| Compound | Symmetry | System | Functional | Remark | Mean defect-induced phonon scattering rate at 1.5 THz [ns⁻¹] | Mean defect-induced phonon scattering rate at 2 THz [ns⁻¹] | Mean defect-induced phonon scattering rate at 3 THz [ns⁻¹] | Mean defect-induced phonon scattering rate at 4 THz [ns⁻¹] | Mean defect-induced phonon scattering rate at 6 THz [ns⁻¹] |
|---|---|---|---|---|---|---|---|---|---|
| β-Ga₂O₃ | No. 12 | point defect Ba_Ga, q = -1 defects at 1x10^20 cm^-3 on fourfold (tetrahedral) Ga sites, ignoring scattering from mobile carriers | PBEsol (partly with r2SCAN force constants) + T-matrix and Boltzmann transport | the same calculation in r2SCAN missed its lab check on dopants that give free carriers; the defect's scattering is probably a little low | 140 | 230 | 110 | 130 | 120 |